At the HISS level, an O vacancy with added Cl near the interface of amorphous SiO2 on amorphous InGaZnO4 (6.4 Å into the amorphous InGaZnO4 from interface 1) (remark: one site in one model; a nearby site is lower; a lower state of another sort isn't counted; a lower structure may be missing; not checked against measurements) shows a binding energy of Cl relative to a free Cl atom (positive if bound), Fermi level at the VBM of amorphous InGaZnO4 of 0.19 eV and a Cl binding energy with E_F at midgap of a-InGaZnO4 (free-atom reference, positive = bound) of 1.97 eV.